DFT results

Calculations on In at the Σ13 (431)[-111] symmetric tilt grain boundary in fcc Cu (one solute atom per 0.98 nm²) with DFT (r2SCAN) (remark: this method missed its lab check) yield a min E_seg vs. substitutional solute in bulk Cu (E_seg < 0: segregation favored) of -0.92 eV.
With DFT (r2SCAN), we obtain for interfacial Pt in the Cu(111)/Ti-TiN(111) coincidence interface (Ti-terminated TiN) (substitutional at the Cu site under greatest compression, 0.66 nm² per solute, 4:3 supercell matching, rotation 30°, in-plane strain in TiN of -2.4% and -2.4%) (remark: not checked against measurements; an idealized interface, with no sites tried inside the TiN) an E_seg relative to a substitutional site in bulk Cu (negative if bound) of -0.02 eV.